1. Cs₂CaHfO₄ [P2₁/m, #11]: r2SCAN static dielectric constant 10
2. In₂GaAlP₄ [I-42m, #121]: r2SCAN static dielectric constant 12
3. RbLuS₂ [R-3m, #166]: r2SCAN+rVV10 static dielectric constant 11
4. CsBa2Br4Cl [I4/mcm]: r2SCAN+rVV10 static dielectric constant 7
5. yttrium sesquichloride [C2/m, #12]: r2SCAN+rVV10 static dielectric constant 10
6. BiMg₂O₂(PO₄) [Cmcm, #63]: HSE06 static dielectric constant 14
7. Na2TiO3 [C2/c]: r2SCAN static dielectric constant 10
8. PbLaO₂I [Cmcm, #63]: HSE06 static dielectric constant 20